crystal & space group & case & method & remark & result \\
\hline
ordered Ga0.6Al0.4Sb & I-4m2 & (100) face, 8.8 Å thick & PBE & - & surface energy 0.49 J/m2 \\
LuScO2Br2 & P4mm & ultrathin sheet, 2 ML & PBE+D3(BJ) & - & mean distance to the nearest neighbour 2.434 Å; height between the outermost atoms 13.80 Å; mean spacing of the layers 8.318 Å \\
ordered Si1.5Ge0.5C & C2221 & (110) face, 4.5 Å thick & HSE03 & doubtful: the step to a band edge, which was taken from another method's bands, may not hold here & electron affinity 4.22 eV \\
potassium iododichloride & P21/c & Va_I^× (2-fold site), relative to the pure elements, supercell of 32 atoms & PBEsol & - & formation energy 1.64 eV \\